DFT results

We ran GGA-PBEsol on monoclinic Sn2AuPt3La2Si2 in C2 and found that its volume is 20.9 Å³ per atom.
We ran r2SCAN+D3(BJ) on a freestanding sheet of monoclinic SnNbS3Se in Cm (1L) and found that its mean distance to the nearest neighbour is 2.475 Å, its height between the outermost atoms is 3.216 Å, its lattice constant a is 3.595 Å and its lattice constant b is 13.12 Å.
When MgTiTa2O8 in P2 is calculated with r²SCAN, the theoretical widest gap near the Fermi level is 3.205 eV and the theoretical gap between filled and empty levels is 3.205 eV.
When selenium on the phosphorus site (4-fold site) in triclinic Ti2FeP2Cl2 in P1 (1-in-8 replacement) is calculated with GGA-PBEsol, the density of states within about 0.4 eV of the Fermi level is 0.699 states/eV per atom, the spin polarisation near the Fermi level is -11.49 %, the net spin moment of the cell is 5.509 μB and the largest spin moment on one atom is 1.539 μB.
When a neutral Zn vacancy (10-fold site) in NaZn13 in Fm-3c (28-atom cell, Zn-rich) is calculated with MACE-MPA-0 (machine-learned potential), the defect formation energy is 0.56 eV.
When tetragonal ordered Sc0.75In0.25N(110) surface in P4/mmm (film thickness 11.3 Å) is calculated with GGA-PBE, the ionization potential is 3.93 eV.
When rock-salt ScP(001) surface (film thickness 8.0 Å) is calculated with LDA, the work function is 4.47 eV.
We ran LDA on a sheet of Sb4SSeTe4 (remark: doubtful) and found that its ionization potential is 5.71 eV.
When a neutral missing lithium atom in cubic Pd7Li in Fm-3m (supercell of 32 atoms, under palladium-rich conditions) is calculated with r²SCAN, the defect formation energy is 0.93 eV.
We ran GGA-PBEsol on monoclinic ordered Si2.5Ge1.5C in Cm and found that its energy of formation is 0.22 eV per atom.
When tetragonal Mg3H2Cl4 in I4/mmm is calculated with MACE-MPA-0 (machine-learned potential), the volume is 22.4 Å³ per atom.
We ran r²SCAN on scheelite-type WPbO4(001) surface in I4_1/a (film thickness 6.0 Å) and found that its surface energy is 0.32 J/m².
When hexagonal ordered FeSe0.5Te0.5 in P-6m2 is calculated with GGA-PBEsol, the net moment is 0.84 μB per atom.
When rhenium on the tantalum site in trigonal TaHf3Se7Te in P3m1 (1-in-4 replacement) is calculated with r²SCAN (remark: doubtful: it includes the strain energy of another functional's geometry), the substitution energy is 1.36 eV.
We ran r²SCAN on a freestanding sheet of Ga4In2SeS5 (remark: doubtful) and found that its ionization potential is 6.32 eV.
When trigonal HfTi2CN2 in P3m1 is calculated with MACE-MPA-0 (machine-learned potential), the energy of formation is -1.51 eV per atom.
When cubic B4Sb3As in P-43m is calculated with AM05, the bulk modulus is 112 GPa.
When hexagonal NiCsCl3 in P6_3/mmc is calculated with GGA-PBEsol, the energy of formation is -1.26 eV per atom.
When In2Ga3AsN4 in P1 is calculated with GGA-PBE (remark: doubtful: it includes the strain energy of another functional's geometry), the energy of formation is -0.08 eV per atom.
When the (100) surface of Li2PbGeS4 in I-42m (16.2 Å film) is calculated with GGA-PBEsol, the electron affinity is 4.29 eV.
When monoclinic ordered Al0.5In0.5B3N4 in Cm is calculated with LDA (remark: doubtful: it includes the strain energy of another functional's geometry), the energy of formation is -0.98 eV per atom.
When FeB-type LaSi(010) surface in Pnma (film thickness 7.9 Å) is calculated with GGA-PBEsol, the surface energy is 1.03 J/m².
When monoclinic NiCoGeSi(001) surface in P2_1/m (film thickness 17.8 Å) is calculated with PW91, the density of states within about 0.2 eV of the Fermi level is 0.556 states/eV per atom.
We ran rVV10 on sulfur on the chlorine site in rhombohedral RbCl in R-3m ((111)-oriented, in-plane biaxial strain of +1%, 1 of 16 sites doped) and found that its theoretical widest gap near the Fermi level is 3.311 eV and its theoretical gap between filled and empty levels is 0.000 eV. Experimentally, undoped RbCl (Fm-3m) has a band gap of 8.3 eV.